{"formula": "HF-mediated Ge–Si bond scission in the SiGe model cluster GeF3-SiH3 in water", "case": "3 further explicit waters, etchant at 1 mol/L, associative path", "xc": "PBE0-D3(BJ)/SMD//B3LYP-D4", "remark": "this method missed its lab check", "Gibbs free energy of association of the separated reactants into the reactant complex at 25 °C [kJ/mol]": 22.2, "relative Gibbs energy of TS1 (Ge-F bond forming and H transfer, 25 °C, separated reactants taken as zero) [kJ/mol]": 23.3, "free energy ΔG of the reaction intermediate referenced to infinitely separated reactants (adduct, 25 °C) [kJ/mol]": 10.7, "Gibbs energy of the second transition state relative to the separated reactants (Ge-O forms, Ge-Si breaks and H transfer, 25 °C) [kJ/mol]": 180.3, "relative Gibbs energy of the post-reaction complex (25 °C, separated reactants as zero) [kJ/mol]": 2.8}
{"formula": "gas-phase reaction Al(nPr)Cl2 → AlHCl2 + propene", "xc": "transition-state theory on ωB97M-V//PBE0-D3(BJ)", "remark": "not checked against measurements", "log10 of the HPL rate constant k∞ in s⁻¹ at 200 °C": -2.9, "log10 of the HPL rate constant k∞ in s⁻¹ at 300 °C": -0.1, "log10 of the HPL rate constant k∞ in s⁻¹ at 400 °C": 1.8}